Simulation summary

1. Ti₃Te₄(110) slab (#12), 10.7 Å thick film: HSE06 hybrid DFT calculated band gap 0.00 eV
2. Ba2Ir2SnSi (P4mm), Ge substituting for Sn, 1 in 4: DFT-LDA density of states within about 0.4 eV of the Fermi level 0.578 states/eV per atom
3. ordered In₀.₄Ga₀.₄Al₀.₂N(100) slab (#5), 7.4 Å thick film: r2SCAN meta-GGA electron affinity 3.73 eV
4. Nb3W (R-3m), (0001) surface, 3.7 Å film: HISS (remark: doubtful: it includes the strain energy of another functional's geometry) surface energy 2.94 J/m²
5. Cr₂CoC(010) slab (#62), 9.7 Å thick film: DFT-LDA work function 3.46 eV
6. RaGa₂Br₆ (#146): PET-MAD-S 1.6+D3(BJ) (machine-learned potential) (remark: without LO-TO splitting) highest zone-center phonon frequency 308 cm⁻¹
7. I (P2/c), neutral I vacancy (site 2 of 2), 32-atom cell: PBEsol+D3 net spin moment of the cell 0.997 μB, largest spin moment on one atom 0.115 μB
8. Tl₂Sn₂S₃ (#15), neutral tin vacancy, 28-atom simulation cell, with respect to the elemental phases: HSE06 hybrid DFT (remark: doubtful: it includes the strain energy of another functional's geometry) formation energy 1.26 eV
9. PbSn₂Se₂Te(112̄0) slab (#156), 6.5 Å thick film: GGA-PBEsol electron affinity 4.10 eV
10. Ca₃CuIn₃Si₂(101̄0) slab (#189), 18.7 Å thick film: HSE03 density of states within about 0.2 eV of the Fermi level 0.271 states/eV per atom
11. BaSrPbS4 (P21/m): r2SCAN meta-GGA density 4.504 g/cm³, mean distance to the nearest neighbour 2.636 Å, lattice constant a 7.172 Å, lattice constant b 7.026 Å, lattice constant c 8.594 Å, β of the conventional cell 107.4 °
12. LaYRhCu (#216): PET-OMAD-S (machine-learned potential) shear modulus (Hill average) 19.47 GPa, Young's modulus (Hill average) 54.13 GPa, elastic constant C11 112.4 GPa, elastic constant C12 67.12 GPa, elastic constant C44 17.60 GPa, Poisson's ratio (Hill average) 0.390
13. ScPd4Au3 (I4/mmm): GGA-PBEsol elastic constant C33 219.0 GPa, elastic constant C44 84.35 GPa, Poisson's ratio (Hill average) 0.356, longitudinal speed of sound in a polycrystal 4.245 km/s, transverse speed of sound in a polycrystal 2.007 km/s, elastic Debye temperature 267.8 K
14. Li₂OsCl₆ (#148), atomically thin sheet, layer count 1: DFT-LDA net magnetic moment 0.22 μB per atom
15. MnNi₅ (#65): HSEsol net magnetic moment 1.24 μB per atom
16. ZrCuAl(112̄0) slab (#187), 4.2 Å thick film: HSE06 hybrid DFT density of states within about 0.4 eV of the Fermi level 0.781 states/eV per atom
17. Co₃Cu₂Al₈(110) slab (#65), 19.6 Å thick film: HSE06 hybrid DFT calculated band gap 0.00 eV
18. SrPd₂Sb₂, thin (100)-oriented layer, thickness ~14 Å, Cu replacing the outermost Pd atoms: HSE06 hybrid DFT calculated band gap 0.00 eV
19. La₂TeH₄ (#166), phosphorus atom occupying a tellurium lattice site, 14.3% P doping: r2SCAN meta-GGA calculated widest gap near the Fermi level 2.011 eV, calculated gap between filled and empty levels 0.000 eV
20. Y2GaTe (R-3m): r2SCAN meta-GGA (remark: without LO-TO splitting) highest zone-center phonon frequency 196 cm⁻¹
21. SrRuNiO6 (P312), (11-20) surface, 10.0 Å film: SevenNet-l3i5 (machine-learned potential) surface energy 0.71 J/m²
22. Pt9Cu3B5 (P-62m), neutral Cu vacancy, 34-atom cell, from the pure elements: r2SCAN meta-GGA formation energy 0.42 eV
23. Y₂AgGe₂ (#127), silicon atom occupying a germanium lattice site, site fraction 1/12: r2SCAN meta-GGA lattice constant a 7.114 Å, lattice constant c 4.272 Å, mean distance from the doped site to its 9 nearest neighbours 2.885 Å, change in volume per atom -0.323 %
24. CaMnOS (#36), neutral hydrogen at an interstitial site, 32-atom simulation cell, with respect to the elemental phases: r2SCAN meta-GGA (remark: not the ground state) formation energy 0.55 eV